Q: What does PET-OMAD-S (machine-learned potential) give for orthorhombic NbRu3Si3Zr2 (Amm2, #38) (-2% strain applied along the [010] axis)?
A: The volume is 15.1 Å³/atom.

Q: What does MACE-MPA-0+D3(BJ) (machine-learned potential) give for Ba2SrTi3O9 (Cmmm) (-2.4% uniaxial strain along [010])?
A: The energy relative to the unstrained cell is 6.715 meV/atom and the uniaxial stress, positive in tension is -7.197 GPa.

Q: What does DFT-PBEsol give for rock-salt strontium selenide (under biaxial strain of +2% in the (001) plane) (remark: without LO-TO splitting)?
A: The top optical phonon is 146 cm-1.
In experiments on unstrained SrSe (Fm-3m), the zone-centre TO phonon is 141 cm⁻¹.

Task: estimate the DFT-r2SCAN result for pyrochlore O7Pt2Y2.
Answer: volume 12.0 Å³/atom